Task: estimate the PBE0 result for tetragonal perovskite lead titanate (+1.6% biaxial strain in (110), no Poisson relaxation).
Answer: calculated energy band gap 3.71 eV

Q: What does HSE06@PBE give for ordered ZrGe0.5Si0.5O4 (I-4, tetragonal)?
A: The calculated energy band gap is 6.03 eV.

Q: What does WC give for MgHgSeTe (R3m) (-4.5% uniaxial strain along [1-100], other dimensions held) (remark: doubtful: the gap is so narrow that the bands may be crossed or inverted)?
A: The calculated energy band gap is 0.12 eV.

Q: What does PBE+D3(BJ) give for lithium formate monohydrate (LiCH3O3) (pressurized to 1 GPa)?
A: The calculated energy band gap is 5.21 eV.

Q: What does r²SCAN+rVV10 give for SnGeO2S2 (Cmmm) (at 4 GPa)?
A: The calculated energy band gap is 0.00 eV.

Task: estimate the r2SCAN result for ordered Sn0.5Si0.5O2 (Cmmm, orthorhombic).
Answer: calculated energy band gap 2.98 eV

Q: What does r2SCAN give for a freestanding sheet of tungsten disulfide (both in-plane lattice constants changed by +2%)?
A: The calculated energy band gap is 1.37 eV.

Q: What does PBE0@PBE give for ordered Hf0.25Zr0.75Se2 (P-4m2, tetragonal) (pressurized to 1 GPa) (remark: doubtful: the step to a band edge, which was taken from another method's bands, may not hold here)?
A: The calculated energy band gap is 1.71 eV.